{"compound": "OsOCl₂", "space_group": "Immm", "method": "r2SCAN+rVV10", "formation energy from the elements [eV/atom]": -0.89}
{"compound": "C₂N₄S₂", "space_group": "C2/m", "method": "r2SCAN+D4", "formation energy from the elements [eV/atom]": 0.36}
{"compound": "Cs₃Mn₄Te₆", "space_group": "F222", "method": "DFT (PBE)", "formation energy from the elements [eV/atom]": -0.54}
{"compound": "Sr₄FeO₅", "space_group": "Pmmm", "method": "r2SCAN+rVV10", "formation energy from the elements [eV/atom]": -2.73}